Computed values

## reaction Ru(EtCp)(dmpd)* + O* → Ru(CH3C(CH2)CHC(CH2)CH2)(EtCp)* + OH* on Ru(10-15) precovered with 5.9 O per nm², 1.69 nm² cell, dmpd: 2,4-dimethylpentadienyl
r²SCAN+rVV10//rev-vdW-DF2 results
remark: the same calculation in rev-vdW-DF2 missed its lab check on clean surfaces' barriers; the barrier may be far too high, as the path may not begin at the reactant's lowest pose; the layer rearranges into a higher form than its reference, and a lower one may exist; the search may have missed a lower arrangement of the layer; the clean surface's cell may differ in width
energy of the transition state less that on the clean surface, both relative to the gas: 2.59 eV